ordered InAs0.4Sb0.6 (space group C2/m), (110) facet, film thickness 7.8 Å
functional: HSE12s
remark: doubtful: it includes the strain energy of another functional's geometry
surface energy per unit area: 0.26 J m-2

ordered GaP0.6Sb0.4 (space group Imm2), (100) facet, film thickness 8.1 Å
functional: PET-OMat-S (machine-learned potential)
surface energy per unit area: 0.52 J m-2

MgS2 (space group Pa-3), (001) surface, 15.2 Å film
functional: PET-MAD-S 1.6 (machine-learned potential)
surface energy per unit area: 0.46 J m-2

radium cadmium arsenide RaCd2As2 (space group P-3m1), (11-20) facet, film thickness 9.1 Å
functional: PET-MAD-S 1.6 (machine-learned potential)
surface energy per unit area: 0.55 J m-2